Calculated properties

With PBEsol, we obtain for Ta₄Ir (I4/m, No. 87) a near-Fermi-level density of states (DOS, window half-width ≈ 0.2 eV) of 0.574 states/eV per atom, a G_VRH of 89.30 GPa, a Hill-averaged Young's modulus of 238.8 GPa, an elastic constant C11 of 360.6 GPa, an elastic constant C12 of 181.6 GPa and an elastic constant C13 of 191.6 GPa.
With PBEsol, we obtain for TaWMo2C4 (P3m1) (at 4.5 GPa) a near-Fermi-level density of states (DOS, window half-width ≈ 0.2 eV) of 0.337 states/eV per atom.
With LDA, we obtain for TiIr2Ga (I4/mmm) (-1% uniaxial strain along [001]) a near-Fermi-level density of states (DOS, window half-width ≈ 0.2 eV) of 0.254 states/eV per atom and a Fermi velocity averaged over the Fermi surface of 7.086 10⁵ m/s.
With PBEsol, we obtain for RhNiCu₃Al₅ (P4mm, No. 99) ((100) in-plane biaxial strain of +1%) a near-Fermi-level density of states (DOS, window half-width ≈ 0.2 eV) of 0.311 states/eV per atom and an average in-plane normal stress (+ tensile, − compressive) of 1.270 GPa.
Calculations on CrCu3 (Pm-3m) with BLYP (remark: not the ground state) yield a near-Fermi-level density of states (DOS, window half-width ≈ 0.2 eV) of 0.534 states/eV per atom, a Fermi velocity averaged over the Fermi surface of 4.546 10⁵ m/s, a spin polarisation near the Fermi level of -6.34 % and a maximum atom-resolved spin moment of 3.485 μB.
In the lab, Co (phase not stated) shows an ordered moment of 1.71 μB (for Co, spin moment, 3d plus 4s, neutron diffraction). With PBEsol, we obtain for dhcp cobalt metal (P6₃/mmc, No. 194) a near-Fermi-level density of states (DOS, window half-width ≈ 0.2 eV) of 0.904 states/eV per atom, a Fermi velocity averaged over the Fermi surface of 3.237 10⁵ m/s, a spin polarisation near the Fermi level of -65.51 % and a maximum atom-resolved spin moment of 1.606 μB.
With optB88-vdW, we obtain for Hf2GaN (R-3m) a near-Fermi-level density of states (DOS, window half-width ≈ 0.2 eV) of 0.354 states/eV per atom and a Fermi velocity averaged over the Fermi surface of 5.133 10⁵ m/s.
Calculations on HfMn2As2 (I4/mmm) (on the lattice of HfMn2P2) with r2SCAN yield a near-Fermi-level density of states (DOS, window half-width ≈ 0.2 eV) of 0.640 states/eV per atom, a G_VRH of 88.66 GPa, a Hill-averaged Young's modulus of 243.5 GPa, an elastic constant C11 of 412.6 GPa, an elastic constant C12 of 254.9 GPa and an elastic constant C13 of 271.1 GPa.
Calculations on HfTaF₆ (Fm3̄m, No. 225) (with the lattice vectors of HfVF₆) with PBEsol (remark: doubtful: a missing or small moment may come from starting with too little spin, or none) yield a near-Fermi-level density of states (DOS, window half-width ≈ 0.2 eV) of 0.898 states/eV per atom, an elastic constant C11 of 361.3 GPa, an elastic constant C12 of 29.90 GPa and an elastic constant C44 of -25.06 GPa.
With rVV10, we obtain for Zr₂Al₃ (Fdd2, No. 43) a near-Fermi-level density of states (DOS, window half-width ≈ 0.2 eV) of 0.582 states/eV per atom.
With r2SCAN, we obtain for dimagnesium germanide (P6̄2m, No. 189) a near-Fermi-level density of states (DOS, window half-width ≈ 0.2 eV) of 0.182 states/eV per atom and a relative energy vs. the Fm3̄m polymorph of 101.6 meV atom⁻¹.
Calculations on CrPt₄CoP (P4/mmm, No. 123) with LDA (VWN) yield a near-Fermi-level density of states (DOS, window half-width ≈ 0.2 eV) of 1.141 states/eV per atom, a spin polarisation near the Fermi level of 85.63 % and a maximum atom-resolved spin moment of 2.371 μB.
With LDA, we obtain for CaCuO₂ (P2₁/m, No. 11) (P = 6 GPa) a near-Fermi-level density of states (DOS, window half-width ≈ 0.2 eV) of 0.257 states/eV per atom.
With mBEEF, we obtain for La₃RhIn₃Sn₂ (P6̄2m, No. 189) a near-Fermi-level density of states (DOS, window half-width ≈ 0.2 eV) of 0.433 states/eV per atom.
Calculations on Cr₃Co (Pm3̄n, No. 223) (uniaxial strain ∥ [001]: -1.6%) with PBEsol yield a near-Fermi-level density of states (DOS, window half-width ≈ 0.2 eV) of 1.450 states/eV per atom, a spin polarisation near the Fermi level of -8.52 %, a maximum atom-resolved spin moment of 0.645 μB, a magnetocrystalline anisotropy per atom (positive favours an easy axis over an easy plane) of 0.007 meV atom⁻¹, a magnetocrystalline anisotropy energy density (positive for an easy axis) of 0.097 MJ/m³ and an orbital moment of the most magnetic element of 0.034 μB.
With r²SCAN+SOC, we obtain for TaNbInC (P3̄m1, No. 164) a near-Fermi-level density of states (DOS, window half-width ≈ 0.2 eV) of 0.417 states/eV per atom.
Calculations on Ni₇Cu₂ (P3̄1m, No. 162) with PBEsol yield a near-Fermi-level density of states (DOS, window half-width ≈ 0.2 eV) of 1.486 states/eV per atom, a spin polarisation near the Fermi level of -74.30 %, a G_VRH of 93.56 GPa, a Hill-averaged Young's modulus of 245.2 GPa, an elastic constant C11 of 371.4 GPa and an elastic constant C12 of 150.7 GPa.
Calculations on AlAuB₄ (P6/mmm, No. 191) (P = 6 GPa) with HSE12s yield a near-Fermi-level density of states (DOS, window half-width ≈ 0.2 eV) of 0.095 states/eV per atom.
With r2SCAN, we obtain for HfV₂N (Cmc2₁, No. 36) a near-Fermi-level density of states (DOS, window half-width ≈ 0.2 eV) of 0.754 states/eV per atom.
With r2SCAN, we obtain for Y₂Co₄Si₃P (P4mm, No. 99) (spin-restricted) a near-Fermi-level density of states (DOS, window half-width ≈ 0.2 eV) of 0.587 states/eV per atom and an E − E(FM start) of 30.72 meV per Co atom.
With AM05, we obtain for Co₂IrNi₃Ga₂ (P4̄m2, No. 115) ((001) in-plane biaxial strain of +0.75%) a near-Fermi-level density of states (DOS, window half-width ≈ 0.2 eV) of 0.980 states/eV per atom, a spin polarisation near the Fermi level of -54.70 % and a maximum atom-resolved spin moment of 1.499 μB.
Calculations on Sc₄IrAg₂Zn (R3̄m, No. 166) with r²SCAN+SOC yield a near-Fermi-level density of states (DOS, window half-width ≈ 0.2 eV) of 0.635 states/eV per atom.
Calculations on Ti₇AlN₂ (Fm3̄m, No. 225) with HSE06 yield a near-Fermi-level density of states (DOS, window half-width ≈ 0.2 eV) of 0.854 states/eV per atom, a G_VRH of 46.69 GPa, a Hill-averaged Young's modulus of 129.0 GPa, an elastic constant C11 of 246.0 GPa, an elastic constant C12 of 147.9 GPa and an elastic constant C44 of 45.17 GPa.
Calculations on NiPdSe₂ (Pnnm, No. 58) with PBEsol yield a near-Fermi-level density of states (DOS, window half-width ≈ 0.2 eV) of 0.559 states/eV per atom.